Simulation summary

Formula; Space group; Theory; Remark; Energy of mixing from CuAuInAlTe4 and AgAuInAlTe4 in the I-4 structure [meV/atom]
CuAgAu2In2Al2Te8; C2; PBEsol+U; doubtful: it includes the strain energy of another functional's geometry; 2.148